DFT results

* WAsI (P-6m2): rev-vdW-DF2 energy of formation 0.32 eV/atom
* Al3As2Sb (P3m1), under biaxial strain of +0.5% in the (10-10) plane: r²SCAN lowest optical phonon at the zone centre (negative if imaginary) 57.76 cm⁻¹
* Al2GaBAs4 (P3m1): PET-MAD-S 1.6 (machine-learned potential) bulk modulus 78 GPa
* wurtzite AlN (P63mc), on the lattice of GaN: PET-MAD-S 1.6+D3(BJ) (machine-learned potential) shear modulus (Hill average) 121.3 GPa, Young's modulus (Hill average) 283.7 GPa, elastic constant C11 324.6 GPa, elastic constant C12 70.85 GPa, elastic constant C13 46.81 GPa, elastic constant C33 311.0 GPa; vs expt.: unstrained AlN (P63mc): shear modulus = 137 GPa (ceramic, 298 K, hot-pressed); unstrained AlN (hexagonal, P63mc): Young's modulus = 350 GPa (ceramic); unstrained AlN (wurtzite, P63mc): C11 = 410 GPa (300 K), C12 = 148.4 GPa, C13 = 100 GPa (300 K), C33 = 395 GPa
* BaCaZr2O6 (Pmm2): SevenNet-l3i5 (machine-learned potential) (remark: without LO-TO splitting) top optical phonon 769 cm-1
* AgCr3F10 (P63mc): PBE+U energy of formation -2.55 eV/atom
* In4TeSeS2 (P3m1): r2SCAN+D3(BJ) calculated band gap 0.53 eV
* AlIn4As2Sb3 (Cm): GGA-PBEsol energy of formation -0.13 eV/atom
* BiAgKCsBr6 (F-43m): GGA-PBEsol lattice constant a 11.15 Å, density 4.634 g/cm³, mean distance to the nearest neighbour 2.992 Å, shortest distance from K to its first shell of neighbours 3.944 Å, longest distance from K to its first shell of neighbours 3.944 Å
* Li16Sb2N8O (R-3): GGA-PBEsol energy of formation -0.73 eV/atom
* Zn6AgAu (R-3m), at p = 7.5 GPa: PBEsol+D3(BJ) density of states within about 0.2 eV of the Fermi level 0.189 states/eV per atom
* CrMoO3S3 (Pm), at p = 3 GPa: PBE+D3(BJ) lattice constant a 4.963 Å, lattice constant b 5.897 Å, lattice constant c 5.253 Å, density 3.498 g/cm³, mean distance to the nearest neighbour 1.856 Å, shortest distance from S to its first shell of neighbours 2.006 Å
* AlWB3 (Cm): GGA-PBE (remark: doubtful: it includes the strain energy of another functional's geometry) energy of formation 0.00 eV/atom
* GaNbC2 (P-3m1): rev-vdW-DF2 density of states within about 0.2 eV of the Fermi level 0.120 states/eV per atom
* NbTaLi2O6 (R3), under biaxial strain of +1% in the (0001) plane: HSE06@PBE calculated smallest direct gap 6.001 eV
* Ga6TeSe2S3, 2D slab, +1.6% uniaxial strain along the shortest lattice vector, other dimensions fixed: r²SCAN (remark: doubtful) electron affinity 4.08 eV
* MoWS2Se2 (P-6m2), under biaxial strain of +1.2% in the (0001) plane: PBE+D3(BJ) lowest optical phonon at the zone centre (negative if imaginary) 31.39 cm⁻¹
* Al10CoW (R-3): PET-OMat-S (machine-learned potential) volume 15.1 Å³/atom
* IrSrBaO4 (I4mm), under biaxial strain of +2.4% in the (001) plane: GGA-PBEsol volume 14.8 Å³/atom
* Mo3W2Nb (C2/m), under biaxial strain of +1.6% in the (010) plane: r²SCAN lattice constant a 9.675 Å, lattice constant b 4.444 Å, lattice constant c 5.589 Å, density 12.65 g/cm³, mean distance to the nearest neighbour 2.740 Å, shortest distance from W to its first shell of neighbours 2.726 Å
* TaTiSi4 (P21/m), under biaxial strain of +1% in the (001) plane, other dimensions fixed: DFT-LDA mean distance to the nearest neighbour 2.500 Å, shortest distance from Ta to its first shell of neighbours 2.615 Å, longest distance from Ta to its first shell of neighbours 2.833 Å
* La3Al (Pm-3m), on the lattice of La3Sn: DFT-LDA (remark: doubtful) mean Fermi velocity 3.014 10⁵ m/s
* AlFeLa2O6 (P4/mmm), at p = 4 GPa: GGA-PBE (remark: doubtful) largest spin moment on one atom 2.249 μB
* Pb3SSeTe (P3m1): r2SCAN+rVV10 elastic constant C33 74.14 GPa, elastic constant C44 47.14 GPa, Poisson's ratio (Hill average) 0.262, longitudinal speed of sound in a polycrystal 3.383 km/s, transverse speed of sound in a polycrystal 1.921 km/s, elastic Debye temperature 205.5 K